gaseous WH2Cl2⁻, quartet, anion of: dichlorodihydridotungsten
functional: PBE0-D3(BJ)//ωB97X-D3(BJ)
remark: the doublet is spin-contaminated, so the true gap may differ much
change in electronic energy from quartet to doublet: 0.44 eV